a-SiO2 (free OH termination) + 5.5 HCl(ads)/nm² in a rearranged geometry, removal of one surface atom as H2O(g), 1.45 nm² surface cell | RPBE//r2SCAN+rVV10 (remark: not checked against measurements; a rebuilt layer, which a real surface needn't reach; an upper bound; one patch of a glass that a learned potential made) | removal energy (at the easiest site found, with any ligands taken from the surface): 0.27 eV
clean Ir(111) surface after uptake of 3.9 Cl atoms/nm², removal of one surface atom as IrCl3(g), 0.76 nm² surface cell | rev-vdW-DF2//r2SCAN+rVV10 (remark: not checked against measurements; an upper bound) | removal energy (at the easiest site found, with any ligands taken from the surface): 7.50 eV